Computed values

BaPd2SbBi (#25)
functional: DFT (PBE)
electronic DOS in a window of about ±0.4 eV centered on the Fermi energy: 0.529 states/eV per atom

CoNiSi4 (Pmmn)
functional: DFT-LDA
electronic DOS in a window of about ±0.4 eV centered on the Fermi energy: 0.184 states/eV per atom

Co3NiSi8 (#139), neutral Co vacancy (site 1 of 2), 24-atom simulation cell
functional: DFT (PBE)
electronic DOS in a window of about ±0.4 eV centered on the Fermi energy: 0.278 states/eV per atom

L12 Cu3Au (#221), neutral H at an interstitial site, 32-atom simulation cell
functional: DFT (PBEsol)
electronic DOS in a window of about ±0.4 eV centered on the Fermi energy: 0.293 states/eV per atom

LaPd2As2 (#139), Cu-on-Pd substitution, 1 of 10 replaced
functional: DFT (r2SCAN)
electronic DOS in a window of about ±0.4 eV centered on the Fermi energy: 0.314 states/eV per atom

HfTaNbC3 (P3m1)
functional: DFT-LDA
electronic DOS in a window of about ±0.4 eV centered on the Fermi energy: 0.296 states/eV per atom

TiHfSe4 (P-3m1), Bi substituting for Hf, 1 in 4
functional: DFT-LDA
electronic DOS in a window of about ±0.4 eV centered on the Fermi energy: 0.398 states/eV per atom

ordered Sn0.75Si1.25GeC (#156), neutral Ge vacancy (site 4 of 4), 48-atom simulation cell
functional: optB88-vdW
remark: doubtful: the cells may differ in a second way, such as a distortion that only some of them made, so their differences needn't come from the stated change
electronic DOS in a window of about ±0.4 eV centered on the Fermi energy: 0.122 states/eV per atom

TaWS4 (#187), Nb-on-Ta substitution, 1 of 4 replaced
functional: rev-vdW-DF2
electronic DOS in a window of about ±0.4 eV centered on the Fermi energy: 0.356 states/eV per atom

HfZr5N6 (P2/m), C substituting for N (site 2 of 4), 1 in 12
functional: DFT (PBEsol)
electronic DOS in a window of about ±0.4 eV centered on the Fermi energy: 0.305 states/eV per atom

rock-salt NbC (#225), Mo-on-Nb substitution, 1 of 16 replaced
functional: rev-vdW-DF2
electronic DOS in a window of about ±0.4 eV centered on the Fermi energy: 0.379 states/eV per atom

Zr3C2 (R-3c), Hf substituting for Zr, 8.33% Hf
functional: DFT (PBEsol)
electronic DOS in a window of about ±0.4 eV centered on the Fermi energy: 0.600 states/eV per atom

ordered Ba0.5Sr0.5Rh2Ge2 (#12), neutral Ge vacancy (site 1 of 2), 30-atom simulation cell
functional: WC
electronic DOS in a window of about ±0.4 eV centered on the Fermi energy: 0.373 states/eV per atom

TaWSe4 (P-6m2), under +0.5% of biaxial strain in the (0001) plane
functional: DFT-LDA
electronic DOS in a window of about ±0.4 eV centered on the Fermi energy: 0.367 states/eV per atom

Ag3Cu3Sn2 (#6), Cd-on-Ag substitution (site 1 of 3), 16.7% Cd substitution
functional: DFT (PBEsol)
electronic DOS in a window of about ±0.4 eV centered on the Fermi energy: 0.248 states/eV per atom

SnSi2 (#139), neutral Sn vacancy, 27-atom simulation cell
functional: DFT-LDA
remark: doubtful
electronic DOS in a window of about ±0.4 eV centered on the Fermi energy: 0.490 states/eV per atom

Zn2Al5 (C2/m), Ge substituting for Al (next to 6 Al and 6 Zn), 10% Ge
functional: DFT (PBEsol)
electronic DOS in a window of about ±0.4 eV centered on the Fermi energy: 0.371 states/eV per atom

TaMoC2 (P-6m2)
functional: vdW-DF-C09
electronic DOS in a window of about ±0.4 eV centered on the Fermi energy: 0.488 states/eV per atom

NbMoN2 (#187)
functional: DFT (PBEsol)
electronic DOS in a window of about ±0.4 eV centered on the Fermi energy: 0.542 states/eV per atom

Ti5CN4 (#166), neutral N vacancy (site 1 of 2), 40-atom simulation cell
functional: DFT (PBE)
electronic DOS in a window of about ±0.4 eV centered on the Fermi energy: 0.399 states/eV per atom

Fe2PCl, Si-on-P substitution in a sheet, 25% Si substitution
functional: WC
electronic DOS in a window of about ±0.4 eV centered on the Fermi energy: 0.737 states/eV per atom
spin polarization ratio near the Fermi energy: -16.32 %

rutile VO2
functional: DFT (r2SCAN)
electronic DOS in a window of about ±0.4 eV centered on the Fermi energy: 0.465 states/eV per atom
spin polarization ratio near the Fermi energy: 99.50 %
largest local magnetic moment (spin contribution): 1.119 μB

rock-salt HgS (#225)
functional: DFT (PBEsol)
remark: doubtful
electronic DOS in a window of about ±0.4 eV centered on the Fermi energy: 0.363 states/eV per atom

RhAl2 (#225), Ni-on-Al substitution, 1 of 16 replaced
functional: DFT (PBEsol)
remark: doubtful
electronic DOS in a window of about ±0.4 eV centered on the Fermi energy: 0.493 states/eV per atom

Mn2Al5 (P4/mbm)
functional: MS2
electronic DOS in a window of about ±0.4 eV centered on the Fermi energy: 0.383 states/eV per atom
spin polarization ratio near the Fermi energy: -16.94 %
largest local magnetic moment (spin contribution): 2.301 μB

Ni5Al3 (#65), -2% biaxial strain in the (001) plane, {110} in the parent tetragonal cell
functional: DFT-LDA
electronic DOS in a window of about ±0.4 eV centered on the Fermi energy: 0.430 states/eV per atom

Ba2NaOsO6 (Fm-3m)
functional: WC
remark: doubtful
electronic DOS in a window of about ±0.4 eV centered on the Fermi energy: 0.404 states/eV per atom

InNa3O2 (#47), neutral O vacancy (next to 2 In and 4 Na), 24-atom simulation cell
functional: DFT (r2SCAN)
electronic DOS in a window of about ±0.4 eV centered on the Fermi energy: 0.225 states/eV per atom

RuHf2NbO8 (#35)
functional: DFT (PBE)
remark: doubtful: the average over energy may be far from the value at the Fermi level itself, and can even change the other way
electronic DOS in a window of about ±0.4 eV centered on the Fermi energy: 0.309 states/eV per atom
spin polarization ratio near the Fermi energy: -75.33 %

RuB2 (Pmmn), Ag substituting for Ru, 1 in 16
functional: optB88-vdW
electronic DOS in a window of about ±0.4 eV centered on the Fermi energy: 0.279 states/eV per atom

ordered Zr0.25Ti0.75N (#65), Mo-on-Zr substitution, 1 of 4 replaced
functional: DFT (r2SCAN)
electronic DOS in a window of about ±0.4 eV centered on the Fermi energy: 0.399 states/eV per atom

NbP (P-6m2), Cr substituting for Nb, under +1.5% of biaxial strain in the (0001) plane, 25% Cr
functional: DFT (PBE)
electronic DOS in a window of about ±0.4 eV centered on the Fermi energy: 0.442 states/eV per atom